DFT results

An I atom (bonded to Si) of intact adsorbed SiI4 on amorphous Al2O3 surface with OH at an areal density of 7.2 nm⁻² (adsorbed at an areal density of 0.90/nm²) was studied in r2SCAN+rVV10 (remark: one small patch, and a learned potential made the glass; the surface is metastable, as it has a lower form; at best metastable, as a reacted form is lower), where its I–Si bond length equals 2.58 Å and its height along the surface normal, measured from the adsorbate-free slab's topmost heavy atom equals 3.6 Å.